{"compound": "H-containing amorphous SiOCN (11 at.% H, simulated as Si40O40N18C10H14)", "system": "one Cl2 molecule, static geometry at the minimum-energy site of one simulation cell, centre 2.9 Å from the closest atom of the guest-free glass, closest contact Cl···N = 2.62 Å", "method": "r2SCAN+rVV10", "remark": "the glass is a bond-switching model; for the intact gas, which may also react with the glass", "net molecular charge (Bader) [e]": -0.11, "molecular bond distance d_mol [Å]": 2.041, "maximum displacement magnitude among the glass matrix atoms [Å]": 0.08, "host strain energy [eV]": 0.03}
{"compound": "the gas-phase dissociative ionization e⁻ + NiHBr → NiH⁺ + Br + 2 e⁻", "method": "ωB97M-V//ωB97X-D3(BJ)", "remark": "not checked against measurements", "thermodynamic threshold (T = 0 K) [eV]": 11.33}
{"compound": "Si", "system": "W_i defect, charge +1, spin 1/2, about C3v symmetry, nucleus: Si with 4 Si at 2.35 to 2.37 Å, 5.93 Å from the atom with the most spin, mean of 3 alike", "method": "PBEsol on HSE06 geometries", "remark": "sensitive to the k-mesh", "spin-up minus spin-down electron count in the atom's Voronoi cell [electrons]": 0.008}
{"compound": "(110) 180° domain wall in orthorhombic Pca21 ZrO2", "system": "with the tetragonal pattern kept and the polar layers shifted by half a cell", "method": "r2SCAN+rVV10", "mean Zr bond length inside a domain [Å]": 2.160, "mean bond length of Zr at the wall [Å]": 2.189, "d_mean(Zr) at the domain-wall-motion transition state [Å]": 2.205}
{"compound": "InGaZnO4", "space_group": "P2/m", "system": "Cr on Ga's site, with its cations ordered, net spin 2 μB at charge +1 and 3 μB at charge 0", "method": "r2SCAN meta-GGA", "remark": "such energies were too low in their lab check", "vertical absorption energy for exciting an electron from the defect at charge 0 to the conduction band [eV]": 1.46, "vertical emission energy for recombination of a valence band hole with the defect in charge state 0 [eV]": 0.34}
{"compound": "gas-phase DEA reaction SeOF + e⁻ → SeF⁻ + O", "method": "r2SCAN-D4//ωB97X-D3(BJ)", "remark": "not checked against measurements", "thermodynamic threshold (T = 0 K) [eV]": 2.44}
{"compound": "gas-phase reaction LaCp2(NH2) → LaCp2 + NH2", "method": "r2SCAN-D4//PBE0-D3(BJ)", "remark": "not checked against measurements", "bond dissociation energy at 298 K (as an enthalpy) [kJ/mol]": 373.3}
{"compound": "Al(CH3)2ClI adsorbate on the Al termination of θ-CuAl2(001) with an existing chlorine adlayer of 8.2 atoms nm⁻²", "system": "slab cell with a surface area of 1.46 nm²", "method": "optB88-vdW//rev-vdW-DF2", "remark": "the same calculation in rev-vdW-DF2 missed its lab check on clean surfaces; the surface itself rearranges; the layer rearranges into a higher form than its reference, and a lower one may exist", "E_form (ref. Al(s), CH4(g), HCl(g), HI(g), H2(g)) [eV]": -1.93, "ΔΔE_ads vs. clean surface (positive = weaker binding) [eV]": 1.23}